Computed values

Within r2SCAN, BaSrCa2O4 (Cmmm, no. 65) (remark: doubtful: the cell and its end members may not have kept one structure) is found to have a mixing energy relative to BaSr3O4 and BaCa3O4 in the Cmmm structure of 50.11 meV per atom.